Computed values

hybrid DFT (HSE06) predicts that the complex formed by the oxygen self-interstitial and a silicon atom occupying a zirconium lattice site in monoclinic ZrO2 (charge +1, spin 1/2, about C1 symmetry, nucleus: Zr with 7 O at 2.06 to 2.25 Å, 3.01 Å from the atom with the most spin) (remark: the sign means little, as η is near 1) has a ⁹¹Zr quadrupole coupling constant CQ of -25.3 MHz and an EFG asymmetry parameter η of 0.95.